Calculated properties

Calculations on interstitial O in Ni2Pd (space group I4/mmm) with DFT (r2SCAN) yield a binding energy for single-O insertion of 0.54 eV, a volume occupied by a single inserted O atom of 12.0 Å^3 and a change in total magnetization of the cell upon insertion of one O atom of 0.96 Bohr magnetons. With r²SCAN+rVV10, we obtain for the point defect O(i) in trigonal InSnSb (space group P3m1, trigonal) a binding energy for single-O insertion of 2.14 eV, a volume occupied by a single inserted O atom of 11.7 Å^3 and a change in total magnetization of the cell upon insertion of one O atom of 0.00 Bohr magnetons. Calculations on interstitial O in Ca4Ni3(CN)2C (space group C2/m) with DFT (r2SCAN) yield a binding energy for single-O insertion of 4.43 eV, a volume occupied by a single inserted O atom of 26.3 Å^3 and a change in total magnetization of the cell upon insertion of one O atom of 0.00 Bohr magnetons. With DFT (r2SCAN), we obtain for the point defect O(i) in monoclinic AlRuO4 (space group P2_1/c, monoclinic) a binding energy for single-O insertion of -2.57 eV, a volume occupied by a single inserted O atom of 6.8 Å^3 and a change in total magnetization of the cell upon insertion of one O atom of 2 Bohr magnetons.